Calculated properties

Calculations on KLiPtSe₃ (C2/m, #12) with vdW-DF-cx yield a magnetic moment per atom of 0.00 μB/atom.

With r2SCAN+rVV10, we obtain for Na2Bi2Al3F17 (P-1) (no spin) a calculated bandgap of 4.27 eV.

Calculations on Nb₂CoB₂H (P4/mbm, #127) with r2SCAN yield a V/N of 9.6 Å3/atom.

With r2SCAN, we obtain for LaB9 (P-3m1) a V/N of 10.8 Å3/atom.